reaction Rh(C2H4)2(acac)* → Rh(C2H4)(acac)* + C2H4* on Rh(111) precovered with 10.2 O per nm², 1.57 nm² cell, acac: acetylacetonate | rev-vdW-DF2 (remark: this method missed its lab check on clean surfaces' barriers; includes a transfer of charge that depends on the cell, and is probably overstated) | activation barrier from the adsorbed reactant: 1.06 eV